According to r²SCAN on HSE06 geometries, F on O's site in rutile TiO2 (P42/mnm) (charge 0, spin 1/2, about Cs symmetry, nucleus: Ti with 6 O at 1.92 to 2.00 Å, 3.5 Å from the atom with the most spin) (remark: hardly checked against measurements for such a metal; much of the isotropic part may be the PAW potential's error; the orbital term is left out, and may be large; in a test radical the isotropic part was over 25% off the all-electron value) has an isotropic part of the ⁴⁷Ti hyperfine tensor of -2.95 MHz.